First-principles data

According to Pollmann-Büttner model on r2SCAN, with the ions' screening, across the indirect gap, NaMgN [Pbcm] has an indirect-exciton binding energy E_b with phonon screening included of 0.0088 eV.